First-principles data

Calculations on RbCu3PdO6 in P-3m1 with DFT (r2SCAN) yield an average volume per atom of 18.1 Å³/atom.